Calculated properties

1. EuZn2As2 (europium zinc arsenide) (#164): DFT (r2SCAN) centroid of the Eu-projected phonon DOS 89 1/cm, centroid of the Zn-projected phonon DOS 128 1/cm, centroid of the As-projected phonon DOS 159 1/cm
2. CaIn4SnS8 (calcium indium tin sulfide) (#160): r²SCAN+rVV10 centroid of the Ca-projected phonon DOS 195 1/cm, centroid of the In-projected phonon DOS 107 1/cm, centroid of the Sn-projected phonon DOS 100 1/cm, centroid of the S-projected phonon DOS 212 1/cm
3. MgInAlSe4 (magnesium indium aluminum selenide) (#82): r²SCAN+rVV10 centroid of the Mg-projected phonon DOS 247 1/cm, centroid of the In-projected phonon DOS 126 1/cm, centroid of the Al-projected phonon DOS 316 1/cm, centroid of the Se-projected phonon DOS 143 1/cm
4. SrCoRuO6 (strontium cobalt ruthenium oxide) (#149): r²SCAN+U centroid of the Sr-projected phonon DOS 116 1/cm, centroid of the Co-projected phonon DOS 335 1/cm, centroid of the Ru-projected phonon DOS 268 1/cm, centroid of the O-projected phonon DOS 450 1/cm
5. Ba2O2RuSe2 (#12): DFT (r2SCAN) centroid of the Ba-projected phonon DOS 99 1/cm, centroid of the Ru-projected phonon DOS 180 1/cm, centroid of the O-projected phonon DOS 378 1/cm, centroid of the Se-projected phonon DOS 132 1/cm
6. Ag2Se (Pnma): DFT (r2SCAN) centroid of the Ag-projected phonon DOS 78 1/cm, centroid of the Se-projected phonon DOS 113 1/cm
7. CuO4Se (#2): DFT (r2SCAN) centroid of the Cu-projected phonon DOS 205 1/cm, centroid of the Se-projected phonon DOS 332 1/cm, centroid of the O-projected phonon DOS 457 1/cm
8. BaPr2In2O7 (barium praseodymium indium oxide) (#136): DFT (r2SCAN) centroid of the Ba-projected phonon DOS 92 1/cm, centroid of the Pr-projected phonon DOS 141 1/cm, centroid of the In-projected phonon DOS 187 1/cm, centroid of the O-projected phonon DOS 362 1/cm
9. C4H6CoO6 (#14): r²SCAN+U+rVV10 centroid of the Co-projected phonon DOS 213 1/cm, centroid of the H-projected phonon DOS 1694 1/cm, centroid of the C-projected phonon DOS 897 1/cm, centroid of the O-projected phonon DOS 511 1/cm
10. CuAu-ordered In0.5Al0.5As: r²SCAN+rVV10 centroid of the In-projected phonon DOS 126 1/cm, centroid of the Al-projected phonon DOS 292 1/cm, centroid of the As-projected phonon DOS 175 1/cm
11. Ag2PSe4 (#63): DFT (r2SCAN) centroid of the Ag-projected phonon DOS 71 1/cm, centroid of the P-projected phonon DOS 335 1/cm, centroid of the Se-projected phonon DOS 122 1/cm
12. BaLaAuSe3 (barium lanthanum gold selenide) (#63): r²SCAN+rVV10 centroid of the Ba-projected phonon DOS 79 1/cm, centroid of the La-projected phonon DOS 110 1/cm, centroid of the Au-projected phonon DOS 51 1/cm, centroid of the Se-projected phonon DOS 131 1/cm